We ran GAM on Cd3Zn2TeSe4 [Cm, No. 8] and found that its enthalpy of mixing ΔH_mix from the Cm end members Cd3Zn2Se5 and Cd3Zn2Te5 is 12.90 meV per atom.